CoGeSi (space group No. 216) by LDA => elastic constant C44 63.32 GPa, Voigt-Reuss-Hill Poisson ratio ν_VRH 0.347, aggregate compressional wave velocity V_P 5.886 km s⁻¹, speed of sound (shear waves, polycrystal) 2.848 km s⁻¹, θ_D from elastic constants 404.0 K
radium telluride (RaTe3) (space group No. 113) by PBEsol => incompressibility 32 GPa